Relaxed structures from a DFT study of a free-standing 1.08 nm thick (100) film of PtAl2 (Fm-3m); 7 atomic layers, both faces Al-terminated

They can include metastable forms, forms that only their symmetry keeps from distorting, and reference structures, such as a clean host or a free molecule. Many lattices were held, and may come from another functional.

A film (8 Al and 3 Pt atoms), relaxed in PBEsol:
11
Lattice="4.172 0 0 0 4.172 0 0 0 23.9" pbc="T T F"
Al 2.086 0 7.603
Al 0 2.086 7.603
Pt 0 0 8.923
Al 2.086 0 10.497
Al 0 2.086 10.497
Pt 2.086 2.086 11.95
Al 2.086 0 13.403
Al 0 2.086 13.403
Pt 0 0 14.977
Al 2.086 0 16.297
Al 0 2.086 16.297

A film (8 Al and 3 Pt atoms), relaxed in r2SCAN:
11
Lattice="4.172 0 0 0 4.172 0 0 0 23.9" pbc="T T F"
Al 2.086 0 7.601
Al 0 2.086 7.601
Pt 0 0 8.896
Al 2.086 0 10.473
Al 0 2.086 10.473
Pt 2.086 2.086 11.95
Al 2.086 0 13.427
Al 0 2.086 13.427
Pt 0 0 15.004
Al 2.086 0 16.299
Al 0 2.086 16.299
